Computed values

At the r²SCAN+rVV10 level, (cyclopentadienyl)trimethoxohafnium adsorbed on a full inhibitor layer of acetylacetone (enol) (bound by Hacac + NH2* → C5H7O2* + NH3; 3.4 per nm²), less one molecule per cell, on amorphous Si3N4 with 4.3 NH2 and 4.3 NH per nm² (1.16 nm² cell) (remark: one patch of a glass that a learned potential made; the slab has a lower form) shows a shortest distance from the molecule's Hf to an inhibitor's O of 2.29 Å, a height of the precursor's Hf above the undisturbed layer's top heavy atom of 1.9 Å and a net Bader charge of the adsorbed molecule of -0.03 e.